Calculated properties

compound & symmetry & case & functional & E_vac − EF [eV] \\
\hline
rhombohedral Mn₂Fe₄Co (112̄0) & #160 & 6.1 Å thick film & r2SCAN+rVV10 & 3.90 \\